Computed values

amorphous HfO2 with 6.7 OH per nm², reaction [C2H5S]* + HfCl4 → Cl* + [C2H5S]HfCl3 at a full inhibitor layer of ethanethiol (bound by EtSH + OH* → C2H5S* + H2O; 3.3 per nm²), less one molecule per cell,, 1.19 nm² cell, gas at 10 Pa
functional: transition-state theory on HSE06-D3(BJ)//r²SCAN+rVV10
remark: not checked against measurements; from a constrained structure, not a true saddle; one patch of a glass that a learned potential made; the true top may be higher; with estimated vibrations
activation energy for reaction out of the adsorbed state from the Arrhenius equation at 250 °C: 1.17 eV
log10 of the first-order rate constant for reaction of the adsorbed species, in s⁻¹, at 250 °C: 1.8
log10 of the reaction probability per impingement at T = 250 °C: -0.1